We ran DFT-PBE on a 2D form of NbS3SeW and found that its density of states within about 0.4 eV of the Fermi energy is 0.434 states/eV per atom.

When orthorhombic Al6HfZr (Cmcm) is calculated with PW91, the density of states within about 0.4 eV of the Fermi energy is 0.292 states/eV per atom.

When a neutral Se-on-Pt antisite in 1T-PtSe2 (P-3m1) (under -2% of biaxial strain in the (0001) plane, 27-atom cell) is calculated with PBE+D3(BJ), the density of states within about 0.4 eV of the Fermi energy is 0.304 states/eV per atom.

We ran WC on TaW2N3 (P-6m2) and found that its density of states within about 0.4 eV of the Fermi energy is 0.455 states/eV per atom.

When a neutral bismuth antisite on the indium site (Bi(In)) (14-fold site) in hexagonal BiIn2 (P-6m2) (supercell of 27 atoms) is calculated with DFT-PBEsol, the density of states within about 0.4 eV of the Fermi energy is 0.470 states/eV per atom.

We ran optB88-vdW on Te substituting for S in Ta5AuS (F-43m) (1 in 4) and found that its density of states within about 0.4 eV of the Fermi energy is 0.596 states/eV per atom.

We ran MS2 on a neutral niobium antisite on the aluminum site (Nb(Al)) (next to 8 Al, 2 Nb and 2 W) in tetragonal Al6NbW (P4/mmm) (supercell of 32 atoms) and found that its density of states within about 0.4 eV of the Fermi energy is 0.401 states/eV per atom.

We ran DFT-PBE on antimony substituting for tantalum (Sb(Ta)) in orthorhombic N2NbTa (Pmm2) (-1% biaxial strain in the (010) plane ({11-20} of the parent hexagonal lattice), 12.5% Sb doping) and found that its density of states within about 0.4 eV of the Fermi energy is 0.090 states/eV per atom.

When O substituting for N in theta-TaN (P-6m2) (12.5% O) is calculated with WC, the density of states within about 0.4 eV of the Fermi energy is 0.172 states/eV per atom.

We ran optB88-vdW on cubic TaTi (Pm-3m) and found that its density of states within about 0.4 eV of the Fermi energy is 1.808 states/eV per atom and its alloy formation energy referenced to the Im-3m phases of tantalum and titanium is 55.27 meV atom⁻¹.

When a neutral missing ruthenium atom (v(Ru)) in cubic Ru3Ta (Pm-3m) (supercell of 32 atoms) is calculated with DFT-r2SCAN, the density of states within about 0.4 eV of the Fermi energy is 1.042 states/eV per atom.

When selenium substituting for boron (Se(B)) in rhombohedral BHfNTi (R3m) (x_Se = 25%) is calculated with rSCAN, the density of states within about 0.4 eV of the Fermi energy is 0.338 states/eV per atom.

When monoclinic AlGaSb2 (Cm) is calculated with r²SCAN+rVV10 (remark: doubtful: the cells may differ in a second way, such as a distortion that only some of them made, so their differences needn't come from the stated change), the density of states within about 0.4 eV of the Fermi energy is 0.347 states/eV per atom.

When Co substituting for Ir in IrAgSi2 (Pmn21) (25% Co) is calculated with PW91, the density of states within about 0.4 eV of the Fermi energy is 0.370 states/eV per atom.

When a neutral missing tantalum atom (v(Ta)) in trigonal C3HfTa2 (P-3m1) (supercell of 24 atoms) is calculated with TPSS, the density of states within about 0.4 eV of the Fermi energy is 0.243 states/eV per atom.

When a neutral missing cobalt atom (Va(Co)) in A15 CoV3 (supercell of 32 atoms) is calculated with DFT-PBEsol, the density of states within about 0.4 eV of the Fermi energy is 1.091 states/eV per atom.

We ran DFT-PBE on gallium substituting for germanium (Ga(Ge)) in rhombohedral Cd3GeS4 (R3m) (1-in-4 replacement) and found that its density of states within about 0.4 eV of the Fermi energy is 0.099 states/eV per atom.

We ran DFT (LDA) on α-tungsten monoboride (I41/amd) and found that its density of states within about 0.4 eV of the Fermi energy is 0.305 states/eV per atom.

We ran optB88-vdW on cubic C3GeTa4 (P-43m) and found that its density of states within about 0.4 eV of the Fermi energy is 0.427 states/eV per atom.

When antimony substituting for silicon (Sb(Si)) (next to 3 Ge, 5 Mo and 2 Si) in orthorhombic GeMo3Si5 (Fmm2) (1-in-15 replacement) is calculated with DFT-PBEsol, the density of states within about 0.4 eV of the Fermi energy is 0.184 states/eV per atom.

When hexagonal As2Hf3S3 (P-62m) is calculated with r²SCAN+SOC, the density of states within about 0.4 eV of the Fermi energy is 0.127 states/eV per atom.

When barium substituting for strontium (Ba(Sr)) in tetragonal CoO4SrY (I4mm) (1-in-5 replacement) is calculated with DFT-r2SCAN (remark: doubtful: the average over energy may be far from the value at the Fermi level itself, and can even change the other way), the density of states within about 0.4 eV of the Fermi energy is 0.033 states/eV per atom.

We ran DFT (LDA) on LaB3C3 (R3m) and found that its density of states within about 0.4 eV of the Fermi energy is 0.204 states/eV per atom.

When cubic CuSe4Zr2 (Fd-3m) is calculated with DFT-PBE, the density of states within about 0.4 eV of the Fermi energy is 0.379 states/eV per atom.

We ran DFT (LDA) on copper substituting for cobalt (Cu(Co)) in rhombohedral CoNiO2 (R-3m) (1-in-7 replacement) and found that its density of states within about 0.4 eV of the Fermi energy is 0.810 states/eV per atom, its total magnetization of the cell is 0.008 μB and its maximum site-projected spin moment is 0.004 μB.

When monoclinic AgCu2Sn (P21/m) is calculated with DFT-PBE, the density of states within about 0.4 eV of the Fermi energy is 0.240 states/eV per atom.

When antimony substituting for selenium (Sb(Se)) in hexagonal MoNbS2Se2 (P-6m2) (1-in-8 replacement) is calculated with GFN1-xTB (tight binding), the density of states within about 0.4 eV of the Fermi energy is 0.583 states/eV per atom.

We ran DFT-r2SCAN on gold substituting for ruthenium (Au(Ru)) (site 5 of 6) in trigonal AgPtRu2 (P3m1) (x_Au = 5.56%) and found that its density of states within about 0.4 eV of the Fermi energy is 0.723 states/eV per atom.

When a neutral cobalt antisite on the nickel site (Co(Ni)) in orthorhombic CoNiSi4 (Pmmn) (supercell of 24 atoms) is calculated with DFT-PBEsol, the density of states within about 0.4 eV of the Fermi energy is 0.229 states/eV per atom.

We ran DFT-PBEsol on hafnium substituting for zirconium (Hf(Zr)) in trigonal N3TiZr2 (P-3m1) (x_Hf = 25%) and found that its density of states within about 0.4 eV of the Fermi energy is 0.355 states/eV per atom.

We ran DFT (LDA) on ZrMoN2 (P-6m2) and found that its density of states within about 0.4 eV of the Fermi energy is 0.289 states/eV per atom.

We ran DFT (LDA) on B substituting for C (next to 2 C and 2 Si) in SiC (Cm) (1 in 15) and found that its density of states within about 0.4 eV of the Fermi energy is 0.076 states/eV per atom.